Simulation summary

* Cd3Na in Fm-3m, No. 225, (1 0 3)-oriented surface: r2SCAN+rVV10 surface formation energy 0.66 J/m^2
* monoclinic NiO4W: derived from Berry phases for the Born charges (r2SCAN+U) largest principal value of Z*(W) 7.93 e
* LuYGa6 in P63/mmc: r2SCAN meta-GGA bulk elastic modulus 77 GPa
* CdHf3N in Cmcm, No. 63: r2SCAN meta-GGA atomic volume 17.5 Å³ per atom